[rVV10] NiC2N2SeS (Cm): bulk elastic modulus = 28 GPa
[DFT-PBEsol] Mo3Ag (Cmmm): electronic density of states near the Fermi level (within about 0.2 eV) = 0.644 states/eV per atom, average vF = 5.998 10⁵ m/s, Voigt–Reuss–Hill shear modulus = 55.62 GPa, Hill Young's modulus EH = 154.1 GPa, νH = 0.385, polycrystalline longitudinal elastic wave velocity vl = 5.325 km/s
[DFT-r2SCAN] Al2B3As3Sb2 (Imm2): E_form = 0.10 eV per atom
[Stillinger-Weber (force field)] CdHg6S7 (R3m): C44 = 23.60 GPa, νH = 0.328, polycrystalline longitudinal elastic wave velocity vl = 3.752 km/s, vt (polycrystal) = 1.901 km/s, elastic Debye temperature θD = 216.7 K